Simulation summary

Compound & Symmetry & System & Method & Remark & Result \\
\hline
MgHgZn2S4 & I-42m & holes & HSE06 + SOC & - & Seebeck coefficient (1e+18 cm⁻³ doping, 900 K) 759 uV/K; Seebeck coefficient (1e+19 cm⁻³ doping, 900 K) 561 uV/K; Seebeck coefficient (1e+20 cm⁻³ doping, 900 K) 364 uV/K; Seebeck coefficient (1e+21 cm⁻³ doping, 900 K) 182 uV/K \\
tetragonal PrOI & P4/nmm & conduction-band electrons & hybrid DFT (HSE06) & - & Seebeck coefficient (1e+18 cm⁻³ doping, 900 K) -787 uV/K; Seebeck coefficient (1e+19 cm⁻³ doping, 900 K) -588 uV/K; Seebeck coefficient (1e+20 cm⁻³ doping, 900 K) -390 uV/K; Seebeck coefficient (1e+21 cm⁻³ doping, 900 K) -193 uV/K \\
orthorhombic K₂ZrO₃ & Pnma & conduction-band electrons & r²SCAN + SOC & - & Seebeck coefficient (1e+18 cm⁻³ doping, 900 K) -561 uV/K; Seebeck coefficient (1e+19 cm⁻³ doping, 900 K) -364 uV/K; Seebeck coefficient (1e+20 cm⁻³ doping, 900 K) -180 uV/K; Seebeck coefficient (1e+21 cm⁻³ doping, 900 K) -66 uV/K \\
calcite-type GaBO₃ & - & hole transport & r²SCAN + SOC & - & Seebeck coefficient (1e+18 cm⁻³ doping, 900 K) 906 uV/K; Seebeck coefficient (1e+19 cm⁻³ doping, 900 K) 707 uV/K; Seebeck coefficient (1e+20 cm⁻³ doping, 900 K) 509 uV/K; Seebeck coefficient (1e+21 cm⁻³ doping, 900 K) 311 uV/K \\
tetragonal Sr₂ZnTe₂F₂ & P-4m2 & hole transport & r²SCAN + SOC & - & Seebeck coefficient (1e+18 cm⁻³ doping, 900 K) 738 uV/K; Seebeck coefficient (1e+19 cm⁻³ doping, 900 K) 540 uV/K; Seebeck coefficient (1e+20 cm⁻³ doping, 900 K) 346 uV/K; Seebeck coefficient (1e+21 cm⁻³ doping, 900 K) 164 uV/K \\
orthorhombic SrYCuTe₂Se & Cmcm & conduction-band electrons & HSE06 + SOC & - & Seebeck coefficient (1e+18 cm⁻³ doping, 900 K) -545 uV/K; Seebeck coefficient (1e+19 cm⁻³ doping, 900 K) -351 uV/K; Seebeck coefficient (1e+20 cm⁻³ doping, 900 K) -168 uV/K \\
monoclinic NiN₂Se₂ & C2/m & hole transport & r²SCAN + SOC & The undoped crystal's own electrons and holes change the coefficient by 10 μV/K or more up to 10²⁰ per cm³ at 300 K, up to 10²⁰ at 600 K and up to 10²⁰ at 900 K, and the second set's often at heavier doping and lower temperature too. Those values, of which some even have their sign reversed, hang on the gap, and on giving electrons and holes the same relaxation time. r2SCAN usually makes a gap too narrow. HSE06 gives these bands a gap of 0.30 eV & Seebeck coefficient (1e+18 cm⁻³ doping, 900 K) -82 uV/K; Seebeck coefficient (1e+19 cm⁻³ doping, 900 K) -79 uV/K; Seebeck coefficient (1e+20 cm⁻³ doping, 900 K) -49 uV/K; Seebeck coefficient (1e+21 cm⁻³ doping, 900 K) 60 uV/K \\
monoclinic Ba₂ZnAsN & P2₁/m & conduction-band electrons & HSE06 + SOC & - & Seebeck coefficient (1e+18 cm⁻³ doping, 900 K) -696 uV/K; Seebeck coefficient (1e+19 cm⁻³ doping, 900 K) -508 uV/K; Seebeck coefficient (1e+20 cm⁻³ doping, 900 K) -311 uV/K; Seebeck coefficient (1e+21 cm⁻³ doping, 900 K) -124 uV/K \\
Ag2MgGeSe4 & I-4 & electrons & HSE06 + SOC & - & Seebeck coefficient (1e+18 cm⁻³ doping, 900 K) -411 uV/K; Seebeck coefficient (1e+19 cm⁻³ doping, 900 K) -223 uV/K; Seebeck coefficient (1e+20 cm⁻³ doping, 900 K) -101 uV/K \\
monoclinic Sr₂PtTeO₆ & C2/m & hole transport & r²SCAN + SOC & - & Seebeck coefficient (1e+18 cm⁻³ doping, 900 K) 798 uV/K; Seebeck coefficient (1e+19 cm⁻³ doping, 900 K) 600 uV/K; Seebeck coefficient (1e+20 cm⁻³ doping, 900 K) 401 uV/K; Seebeck coefficient (1e+21 cm⁻³ doping, 900 K) 202 uV/K \\
orthorhombic Rb₂Pt(CN)₄ & Imma & hole transport & HSE06 + SOC & - & Seebeck coefficient (1e+18 cm⁻³ doping, 900 K) 701 uV/K; Seebeck coefficient (1e+19 cm⁻³ doping, 900 K) 503 uV/K; Seebeck coefficient (1e+20 cm⁻³ doping, 900 K) 303 uV/K; Seebeck coefficient (1e+21 cm⁻³ doping, 900 K) 88 uV/K \\
trigonal Ba₂CaS₃ & P-3m1 & hole transport & HSE06 + SOC & - & Seebeck coefficient (1e+18 cm⁻³ doping, 900 K) 742 uV/K; Seebeck coefficient (1e+19 cm⁻³ doping, 900 K) 544 uV/K; Seebeck coefficient (1e+20 cm⁻³ doping, 900 K) 350 uV/K; Seebeck coefficient (1e+21 cm⁻³ doping, 900 K) 178 uV/K \\
monoclinic BaIn₂P₂ & P2₁/m & conduction-band electrons & HSE06 + SOC & - & Seebeck coefficient (1e+18 cm⁻³ doping, 900 K) -517 uV/K; Seebeck coefficient (1e+19 cm⁻³ doping, 900 K) -340 uV/K; Seebeck coefficient (1e+20 cm⁻³ doping, 900 K) -158 uV/K \\
La4PdO7 & C2/m & holes & r²SCAN + SOC & The undoped crystal's own electrons and holes change the coefficient by 10 μV/K or more up to 10¹⁸ per cm³ at 600 K and up to 10²⁰ at 900 K, and the second set's often at heavier doping and lower temperature too. Those values, of which some even have their sign reversed, hang on the gap, and on giving electrons and holes the same relaxation time. r2SCAN usually makes a gap too narrow. HSE06 gives these bands a gap of 2.17 eV & Seebeck coefficient (1e+18 cm⁻³ doping, 900 K) -310 uV/K; Seebeck coefficient (1e+19 cm⁻³ doping, 900 K) -36 uV/K; Seebeck coefficient (1e+20 cm⁻³ doping, 900 K) 356 uV/K; Seebeck coefficient (1e+21 cm⁻³ doping, 900 K) 177 uV/K \\
langasite-type Ca₃Al₃TaSi₂O₁₄ & - & hole transport & r²SCAN + SOC & The holes are so heavy that they may hop rather than move in bands, which the calculation assumes & Seebeck coefficient (1e+18 cm⁻³ doping, 900 K) 849 uV/K; Seebeck coefficient (1e+19 cm⁻³ doping, 900 K) 651 uV/K; Seebeck coefficient (1e+20 cm⁻³ doping, 900 K) 452 uV/K; Seebeck coefficient (1e+21 cm⁻³ doping, 900 K) 254 uV/K \\
orthorhombic BaBiO₂Cl & Cmcm & conduction-band electrons & r²SCAN + SOC & - & Seebeck coefficient (1e+18 cm⁻³ doping, 900 K) -720 uV/K; Seebeck coefficient (1e+19 cm⁻³ doping, 900 K) -522 uV/K; Seebeck coefficient (1e+20 cm⁻³ doping, 900 K) -324 uV/K; Seebeck coefficient (1e+21 cm⁻³ doping, 900 K) -130 uV/K \\
D022 VAl₃ & I4/mmm & conduction-band electrons & r²SCAN + SOC & The undoped crystal's own electrons and holes change the coefficient by 10 μV/K or more up to 10²⁰ per cm³ at 300 K, up to 10²¹ at 600 K and up to 10²¹ at 900 K, and the second set's often at heavier doping and lower temperature too. Those values, of which some even have their sign reversed, hang on the overlap, and on giving electrons and holes the same relaxation time. HSE06 gives these bands no gap & Seebeck coefficient (1e+18 cm⁻³ doping, 900 K) 5 uV/K; Seebeck coefficient (1e+19 cm⁻³ doping, 900 K) 4 uV/K; Seebeck coefficient (1e+20 cm⁻³ doping, 900 K) -1 uV/K; Seebeck coefficient (1e+21 cm⁻³ doping, 900 K) -42 uV/K \\
Cd7ZnTe8 & F-43m & holes & r²SCAN + SOC & The undoped crystal's own electrons and holes change the coefficient by 10 μV/K or more up to 10¹⁸ per cm³ at 900 K, and the second set's often at heavier doping and lower temperature too. Those values hang on the gap, and on giving electrons and holes the same relaxation time. r2SCAN usually makes a gap too narrow. HSE06 gives these bands a gap of 1.32 eV & Seebeck coefficient (1e+18 cm⁻³ doping, 900 K) 609 uV/K; Seebeck coefficient (1e+19 cm⁻³ doping, 900 K) 426 uV/K; Seebeck coefficient (1e+20 cm⁻³ doping, 900 K) 235 uV/K; Seebeck coefficient (1e+21 cm⁻³ doping, 900 K) 84 uV/K \\
monoclinic LaP₅ & P2₁/m & hole transport & r²SCAN + SOC & The undoped crystal's own electrons and holes change the coefficient by 10 μV/K or more up to 10¹⁸ per cm³ at 300 K, up to 10¹⁹ at 600 K and up to 10²⁰ at 900 K, and the second set's often at heavier doping and lower temperature too. Those values, of which some even have their sign reversed, hang on the gap, and on giving electrons and holes the same relaxation time. r2SCAN usually makes a gap too narrow. HSE06 gives these bands a gap of 0.61 eV & Seebeck coefficient (1e+18 cm⁻³ doping, 900 K) -36 uV/K; Seebeck coefficient (1e+19 cm⁻³ doping, 900 K) 14 uV/K; Seebeck coefficient (1e+20 cm⁻³ doping, 900 K) 214 uV/K; Seebeck coefficient (1e+21 cm⁻³ doping, 900 K) 95 uV/K \\
orthorhombic Ag₂Se & Pnma & hole transport & r²SCAN + SOC & The undoped crystal's own electrons and holes change the coefficient by 10 μV/K or more up to 10¹⁹ per cm³ at 300 K, up to 10²⁰ at 600 K and up to 10²⁰ at 900 K, and the second set's often at heavier doping and lower temperature too. Those values hang on the gap, and on giving electrons and holes the same relaxation time. r2SCAN usually makes a gap too narrow. HSE06 gives these bands a gap of 0.28 eV & Seebeck coefficient (1e+18 cm⁻³ doping, 900 K) 16 uV/K; Seebeck coefficient (1e+19 cm⁻³ doping, 900 K) 26 uV/K; Seebeck coefficient (1e+20 cm⁻³ doping, 900 K) 112 uV/K; Seebeck coefficient (1e+21 cm⁻³ doping, 900 K) 145 uV/K \\
half-Heusler TiNiSn & F-43m & holes & r²SCAN + SOC & The undoped crystal's own electrons and holes change the coefficient by 10 μV/K or more up to 10¹⁹ per cm³ at 600 K and up to 10²⁰ at 900 K, and the second set's often at heavier doping and lower temperature too. Those values, of which some even have their sign reversed, hang on the gap, and on giving electrons and holes the same relaxation time. HSE06 gives these bands a gap of 0.60 eV & Seebeck coefficient (1e+18 cm⁻³ doping, 900 K) -48 uV/K; Seebeck coefficient (1e+19 cm⁻³ doping, 900 K) 40 uV/K; Seebeck coefficient (1e+20 cm⁻³ doping, 900 K) 346 uV/K; Seebeck coefficient (1e+21 cm⁻³ doping, 900 K) 213 uV/K \\
tetragonal InSe & I4/mmm & conduction-band electrons & HSE06 + SOC & - & Seebeck coefficient (1e+18 cm⁻³ doping, 900 K) -46 uV/K; Seebeck coefficient (1e+19 cm⁻³ doping, 900 K) -74 uV/K; Seebeck coefficient (1e+20 cm⁻³ doping, 900 K) -168 uV/K; Seebeck coefficient (1e+21 cm⁻³ doping, 900 K) -60 uV/K \\
orthorhombic Ga₂Se₃ & Imm2 & hole transport & r²SCAN + SOC & The undoped crystal's own electrons and holes change the coefficient by 10 μV/K or more up to 10¹⁸ per cm³ at 900 K, and the second set's often at heavier doping and lower temperature too. Those values hang on the gap, and on giving electrons and holes the same relaxation time. r2SCAN usually makes a gap too narrow. HSE06 gives these bands a gap of 1.61 eV & Seebeck coefficient (1e+18 cm⁻³ doping, 900 K) 668 uV/K; Seebeck coefficient (1e+19 cm⁻³ doping, 900 K) 484 uV/K; Seebeck coefficient (1e+20 cm⁻³ doping, 900 K) 288 uV/K; Seebeck coefficient (1e+21 cm⁻³ doping, 900 K) 105 uV/K \\
monoclinic Cu₂HgSiTe₂Se₂ & C2 & hole transport & HSE06 + SOC & - & Seebeck coefficient (1e+18 cm⁻³ doping, 900 K) 486 uV/K; Seebeck coefficient (1e+19 cm⁻³ doping, 900 K) 401 uV/K; Seebeck coefficient (1e+20 cm⁻³ doping, 900 K) 232 uV/K; Seebeck coefficient (1e+21 cm⁻³ doping, 900 K) 119 uV/K \\